Computed values

compound; space group; case; method; remark; result; experiment
LaPd4Zn; P-6m2; -; SevenNet-0 (machine-learned potential); -; formation energy per atom -0.6 eV per atom; -
RbAgC2; P4_2/mmc; -; GGA-PBEsol; -; "Voigt–Reuss–Hill shear modulus 12.49 GPa; E_Hill 32.43 GPa; single-crystal elastic constant C11 163.1 GPa; single-crystal elastic constant C12 4.56 GPa; single-crystal elastic constant C13 6.30 GPa"; -
Nd2MnO4; I4/mmm; -; r²SCAN; -; "electronic density of states near the Fermi level (within about 0.2 eV) 1.247 states/eV per atom; degree of spin polarisation around E_F 99.66 %; maximum spin magnetic moment on a single atom 4.257 μ_B"; -
Mn4Fe; I4/m; -; MACE-MPA-0 (machine-learned potential); doubtful: it relaxed to a cell whose proportions differ from the given one's by over 8%; "single-crystal elastic constant C44 145.0 GPa; Voigt-Reuss-Hill Poisson ratio ν_VRH 0.247; longitudinal sound velocity v_l (polycrystalline) 5.196 km/s; polycrystalline transverse sound velocity 3.012 km/s; elastic Debye temperature θ_D 447.2 K"; -
FeSi; P6_3/mmc; atoms initially in the NiAs-type arrangement; WC; doubtful: it includes the strain energy of another functional's geometry; relative energy E_rel (reference: P213 structure) 184.1 meV atom⁻¹; -
Al4NSb3; Cm; -; GGA-PBEsol; -; formation energy per atom -0.1 eV per atom; -
NbCoNiAl; F-43m; (001) biaxial strain, ε = -1.5%; revTPSS; -; magnetic moment 0.3 μ_B/atom; -
MgV2O2F8; C2/m; (001) biaxial strain, ε = -2%; HSE06+D3; -; "longest O–neighbour distance in the first coordination sphere 1.544 Å; out-of-plane strain normal to (001) 1.895 %"; -
Ag2Se; Cmcm; on the lattice of Ag2S; r²SCAN; -; electron effective mass m* 0.20 m_e; unstrained Ag2Se (P212121): electron mass 0.32 m_e
Sn4SiGe3; Pmm2; -; r²SCAN; -; calculated band gap 0.0 eV; -
GaBi; Pm-3m; -; DFT-LDA; -; formation energy per atom 0.1 eV per atom; -
Nb2MoO8; Cmm2; -2.4% strain applied along the [010] axis; HSE; -; calculated band gap 2.7 eV; -